Computed values

compound  space group  theory  result
ScRbSiSe4  P21/m  r²SCAN+rVV10 shifted to the HSE06 gap  refractive index at 589 nm at 29° to the c axis 2.44; real part of the refractive index for E ∥ b at 589 nm 2.57; refractive index n at 10° from [100] (λ = 589 nm) 2.65
ZnRuNi2C  P4/mmm  r2SCAN  interband imaginary permittivity ε″ at 3 eV 8.0; interband imaginary permittivity ε″ at 5 eV 9.3